Computed values

With r2SCAN meta-GGA, we obtain for the HgNi2Y6 (100) surface [Immm] (remark: on (100), next to Hg and Y) a r2SCAN dissociative adsorption energy of H2 (adjacent fragments) of -0.78 eV.

Calculations on the (010) surface of CaPdIn2 [Cmcm] with r2SCAN meta-GGA (remark: on (010), nearest to In) yield a r2SCAN dissociative adsorption energy of H2 (adjacent fragments) of -0.19 eV.